{"formula": "Sb3Ga3N4As2", "sg": "P3m1", "xc": "LDA+SOC", "calculated VBM–CBM gap [eV]": 0.0}